First-principles data

| Compound | Symmetry | Functional | Remark | Result |
|---|---|---|---|---|
| Ca3MgPd3 | Cmcm, #63 | DFT-r2SCAN | - | CIE 1976 lightness 78; CIELAB red-green coordinate a* 4; b* value 12; C*ab 12 |
| K3CeY3Te8 | R-3m | r2SCAN+rVV10 | - | average volume per atom 37.1 Å^3/atom |
| SnTiZr2 | P4/mmm, #123 | DFT-r2SCAN | - | shear modulus of elasticity 39.1 GPa; Young's modulus of elasticity 104 GPa; Poisson coefficient 0.33; calculated density 6.80 g cm⁻³; B 99.2 GPa; AU 3.1 |
| I6Na3Tm | C2, #5 | DFT-HSE06 | 4f levels left out | computed band gap 4.44 eV |
| MgPd5Bi | P4/mmm | DFT-r2SCAN | - | DOS at EF 0.35 per eV per atom |
| Ba2InPd2 | C2/c, #15 | DFT-r2SCAN | - | (ρλ)_max (worst transport axis) 92.2 ×10⁻¹⁶ Ω m² |
| C2HfZr2 | C2/c, #15 | DFT-r2SCAN | - | elastic stiffness C44 97.0 GPa; elastic stiffness C55 150 GPa; elastic stiffness C66 91.5 GPa; elastic stiffness C15 -12.1 GPa; elastic stiffness C25 5.9 GPa; elastic stiffness C35 4.0 GPa |
| LaRu2Sn2 | I4/mmm, #139 | DFT-r2SCAN | - | elastic stiffness C11 159 GPa; elastic stiffness C12 102 GPa; elastic stiffness C13 77.0 GPa; elastic stiffness C33 164 GPa; elastic stiffness C44 34.1 GPa; elastic stiffness C66 60.4 GPa |